Calculated properties

SrFePdAl5 in Imm2 by DFT (r2SCAN) → volume dependence of the magnetic moment, ∂ln m/∂ln V 0.86, hydrostatic bulk modulus 73.0 GPa